Simulation summary

| Formula | Space group | Theory | Remark | Result |
|---|---|---|---|---|
| Ba2ScV3O11 | P2_1/c | r²SCAN | - | d_NN(V–O) 1.65 Å; d_NN(Sc–O) 1.97 Å; d_NN(Ba–O) 2.68 Å |
| Rb2PbHg2Se4 | C2/m | r²SCAN+rVV10 | - | electron effective mass 0.37 m_0 |
| TiSb3(PO4)6 | R3 | r²SCAN+U | - | electron eff. mass (ab plane) 3.3 m_0; c-axis electron effective mass 6.7 m_0 |
| C13H8Br3NO | P-1 | HSE | - | computed energy gap 2.9 eV |
| CoGe | P6/mmm | r²SCAN | - | intraband plasma frequency 5.13 eV; RMS Fermi velocity 6.49 ×10⁵ m/s; figure of merit ρ_0λ 12.4 ×10⁻¹⁶ Ω m²; lowest Drude plasma frequency 2.31 eV; maximum Drude plasma frequency 8.26 eV; resistivity × MFP along the best axis 4.98 ×10⁻¹⁶ Ω m² |
| YSc2AgC | P4/mmm | r²SCAN | - | V_zz(Ag) -12.0 ×10²¹ V/m²; silver electric field gradient (EFG) asymmetry parameter 0.00; V_zz(C) 0.84 ×10²¹ V/m²; carbon electric field gradient (EFG) asymmetry parameter 0.00 |
| CaLaFeTaO6 | Pc | r²SCAN+U | - | shear elastic modulus 60.2 GPa; modulus of elasticity 160 GPa; transverse contraction ratio 0.33; density ρ 6.75 g cm⁻³; inverse volume compressibility 156 GPa; Ranganathan–Ostoja-Starzewski anisotropy index 0.26 |
| La3Ni4Ga2 | C2/m | r²SCAN | metallic, and in good metals electrons carry most of the heat | electronic thermal conductivity κ_e at 300 K estimated using the Wiedemann-Franz law 7.4 W/(m K); bulk-to-shear modulus ratio 4.10; longitudinal wave velocity 3.89 km s⁻¹; speed of sound (transverse waves) 1.67 km s⁻¹; average acoustic velocity 1.89 km s⁻¹; Θ_D 209 K; amorphous limit of the lattice thermal conductivity 0.55 W/(m K) |
| Cu3(SeO3)2I2 | C2/m | r²SCAN+U+rVV10 | - | size of the spin moment per copper atom with spin-orbit interaction included 0.62 Bohr magnetons |
| Y4ZrAl5 | P4/mmm | r²SCAN | - | ⟨q_Bader⟩(Y) 1.34 e; ⟨q_Bader⟩(Zr) 0.75 e; ⟨q_Bader⟩(Al) -1.22 e |
| Sr2YMn2AlO7 | Ima2 | r²SCAN+U | - | d_NN(Al–O) 1.74 Å; d_NN(Mn–O) 2.06 Å; d_NN(Y–O) 2.23 Å; d_NN(Sr–O) 2.46 Å |
| RbCeTeS | R3m | r²SCAN+rVV10 | - | electron effective mass m_n* (density of states) 20 m_0; effective density of states in the conduction band at 300 K 2.3e+21 cm^-3; ΔE to next CB (same spin) 0.00 eV; m_h* (DOS) 26 m_0; hole effective density of states (Nv) at 300 K 3.4e+21 cm^-3; splitting between the top valence band and the next same-spin band 0.93 eV |
| Na4CP2O7·2H2O | P-4 | r²SCAN+rVV10 | - | convex hull distance ΔE_hull 146 meV atom⁻¹; cohesive energy (E_coh) 4.50 eV atom⁻¹; density ρ 2.34 g cm⁻³ |
| Ca2Cu4GaGe3 | P-4m2 | r²SCAN | - | CIE L* 82; CIELAB a* (+ red, − green) -4; b* coordinate in CIELAB colour space 25; chroma C* 25 |
| Hf3VFe8 | R3m | r²SCAN | - | shear elastic modulus 91.9 GPa; modulus of elasticity 229 GPa; transverse contraction ratio 0.25; density ρ 10.2 g cm⁻³; inverse volume compressibility 151 GPa; Ranganathan–Ostoja-Starzewski anisotropy index 0.19 |
| RbYMgTe3 | P21/m | r²SCAN+rVV10 | - | d_NN(Mg–Te) 2.72 Å; d_NN(Y–Te) 3.03 Å; d_NN(Rb–Te) 3.63 Å |